Computed values

Ca3ZnAl3Sn2 (P31m)
functional: LDA
DOS near EF (about ±0.4 eV): 0.333 states/eV per atom